Simulation summary

InGaZnO4 quenched into the amorphous state at 270 K ps⁻¹, In atom (bonded to 6 O; to 5 O without the defect; 3.85 Å from the defect) at an O vacancy holding one H (charge -1; as H on metal; the missing O was bonded to 1 In and 2 Ga; nearest metals Ga at 1.7 Å, Ga at 1.8 Å, In at 2.5 Å, Ga at 3.4 Å and Zn at 3.4 Å)
functional: LAK on r²SCAN geometries
remark: such values missed their lab check, which had only other elements; a learned potential made the glass; metals trap two of the electrons, and in HSE06 such forms are almost never as stable as charge +1; includes a lasting rearrangement of the glass
quadrupole coupling C_Q of ¹¹⁵In: -44 MHz

hydroxylated (101) surface of α-cristobalite SiO2, 4.9 OH nm⁻², all single silanols, reaction O-SiMe3* + SiCl4 → O-SiCl3* + SiMe3Cl (inhibitor's displacement; following O-H* + SiMe3(NMe2) → O-SiMe3* + HNMe2; the grafted Si is bonded to one O of the surface), periodic surface cell, 1.63 nm²
functional: ωB97M-V//r²SCAN+rVV10
remark: not checked against measurements
activation barrier (from the adsorbed state): 2.74 eV
transition-state energy (relative to the separated reactants): 2.25 eV
reverse barrier (from the adsorbed products): 2.91 eV
overall barrier (largest rise from any state to a later one, desorption included): 2.74 eV

bare Ru(0001), surface Ru atom (bonded to 9 Ru, and to C of the adsorbate; 0.1 Å above the adsorbate-free surface's top heavy atom) beside reacted EtI (split into C2H5 (on Ru) and I (on Ru)), coverage 0.99 per nm²
functional: r²SCAN on r²SCAN+rVV10 geometries
remark: other products may be lower
Bader charge of Ru (ground state): 0.10 e
Bader charge of Ru (with the core hole, counting its charge): -0.21 e